Calculated properties

Compound	Case	Functional	Remark	Result
Zn at the Σ5 symmetric tilt grain boundary on the (310) plane with [001] tilt axis in fcc Rh	one Rh atom replaced by solute per 0.91 nm² of GB, 1.8 Å from the boundary plane	r2SCAN	this method missed its lab check	segregation energy from a substitutional site in bulk Rh (negative if bound) -0.15 eV
freestanding ZrO₂ membrane with (001) faces and 6 cation layers, derived from the polar oIII polymorph (Pca2_1)	ε_biaxial = +1.5%, bare slab, polar axis ∥ [001], +/− faces defined by as-cut P	r2SCAN on r2SCAN+rVV10 geometries	not checked against measurements; the film left that phase as it relaxed, and what it became depends on the search	excess energy per surface area (mean of both faces, relative to the equally strained crystal) 1.530 J/m²; energy relative to the bulk monoclinic (P21/c) phase without strain 501.4 meV per cation; vacuum level at the polarization's positive face minus that at its negative face -0.01 eV
cleavage of the Ge–H bond in the SiGe cluster model Ge(SiH₃)F₂–H by HF in aqueous solution	3 additional explicit H₂O, etchant at 1 mol L⁻¹, associative reaction path	LC-ωPBE-D3(BJ)/SMD//B3LYP-D4	this method missed its lab check; the change with temperature is unreliable; ωB97M-V's barriers for Ge and SiGe are far above those from measured etch rates	log10 of the Eyring rate per bond in s⁻¹ (80 °C, 1 mol/L of etchant) -7.2
gas-phase reaction LaH3 → LaH2 + H	-	a collision-limit estimate on r2SCAN-D4//PBE0-D3(BJ)	not checked against measurements	log10 of an upper bound on the high-pressure rate constant in s⁻¹ (200 °C) -14.7; log10 of an upper bound on the high-pressure rate constant in s⁻¹ (300 °C) -9.3; log10 of an upper bound on the high-pressure rate constant in s⁻¹ (400 °C) -5.5
Al(CH₂CHCH₂)(N(CH₃)₂)* → Al(CH₂CHCH₂)* + N(CH₃)₂* on Al/Ir-terminated IrAl(110)	-	r2SCAN+rVV10//rev-vdW-DF2	this method puts whole depositions too far uphill	reaction energy (each species adsorbed separately) 0.58 eV
amorphous-phase Ga₂O₃	O atom (bonded to 3 Ga; to 4 Ga without the defect; 3.78 Å from the defect) at an O vacancy holding two H (charge 0; as two H on metals; the missing O was bonded to 3 Ga; nearest metals Ga at 1.8 Å, Ga at 1.8 Å, Ga at 2.5 Å, Ga at 3.1 Å and Ga at 3.5 Å)	r2SCAN	not checked against measurements; a learned potential made the glass; with the core hole its sign may differ	initial-state O 1s binding-energy shift (relative to its element's mean in the defect-free film) -0.19 eV; initial-state O 1s binding-energy shift (relative to the same atom without the defect) 0.23 eV
the gas-phase reaction CH3NC(CH3)NCH2 → CH3NCCH2 + CH2NH	-	CCSD(T)//PBE0-D3(BJ)	not checked against measurements	reaction enthalpy at 298 K 128.5 kJ/mol
gaseous GeF3Cl⁻	doublet, anion of: chlorotrifluorogermane	ωB97X-D3(BJ)	-	Hirshfeld charge on the Ge atom 0.33 e; least positive Hirshfeld charge on one F atom -0.34 e; most positive Hirshfeld charge on one F atom -0.30 e; Hirshfeld charge on the Cl atom -0.39 e; Hirshfeld spin population on the Ge atom 0.53; lowest Hirshfeld spin population on one F atom 0.04
rutile TiO₂ supercell (8 formula units) with 1 Al and 1 Sb substituting for Ti atoms	T = 0 K, single domain, strain fixed at the zero-stress geometry, most favorable configuration found, SG Imm2, ideal rutile cell axes, a ≤ b	r2SCAN+rVV10 with PBEsol's Born charges and ε∞	this method missed its lab check; functionals disagree on whether it's polar; undoped rutile TiO2 comes out much too soft	permittivity between fields of ±1 MV/cm (along c) 102; polarization induced by 1 MV/cm (along c, in the stiffer sense) 8.84 μC/cm²; energy density stored at 1 MV/cm (along c, in the stiffer sense) 4.28 J/cm³; polarization induced by 1 MV/cm (along c, in the softer sense) 9.00 μC/cm²; energy density stored at 1 MV/cm (along c, in the softer sense) 4.36 J/cm³
complex of a Zn vacancy and added H near the a-HfO₂/a-InGaZn₄O₇ heterointerface	a-InGaZn₄O₇ side of interface 1, d = 2.2 Å	HSE06	one site in one model; the passivant doesn't stay bonded at the defect; the defect moves or rebonds away from this site	net spin moment (charge state +3) 0.00 μB; length of the H atom's shortest bond, to O (charge state +3) 1.002 Å; intrinsic atomic orbital (IAO) charge of the H atom (charge state +3) 0.36 e
interfacial Si dangling bond (O₂Si back-bonds) at the Si(110)/SiO₂ interface	1.4 Å into the amorphous SiO2 from interface 1, total charge 0, reaction: Si-H + H′2 → Si-H′ + HH′	r2SCAN	one path at one site in one model; the same calculation in HSE06 missed its lab check	energy of the initial state relative to the neutral passivated site alone and H2 in the gas 0.47 eV; energy of the transition state relative to the neutral passivated site alone and H2 in the gas 2.40 eV; energy of the final state relative to the neutral passivated site alone and H2 in the gas 0.03 eV
amorphous oxide of Ga and Zn in the atomic ratio 1:1	Ga atom (bonded to 5 O at 1.85 to 1.97 Å), quenched sample no. 2, free of defects	r2SCAN with semicore states	such values missed their lab check; a learned potential made the glass	quadrupole coupling C_Q of ⁷¹Ga 25.6 MHz